Simulation summary

Within DFT (r2SCAN), a Ga atom (bonded to 4 O; 3.44 Å from the defect) at an O vacancy (charge 0; the missing O was bonded to 2 In and 1 Ga; nearest metals Ga at 1.5 Å, In at 1.8 Å, In at 2.4 Å, Zn at 3.2 Å and Zn at 3.2 Å) in InGaZnO4 (amorphous, quench rate = 3 K/ps) (remark: not checked against measurements; a learned potential made the glass; with the core hole its sign may differ) is found to have an initial-state Ga 1s core-level shift (CLS) from the mean Ga binding energy in the defect-free film of 0.37 eV and a Ga 1s BE shift (initial state only, same atom, defective minus pristine) of 0.12 eV.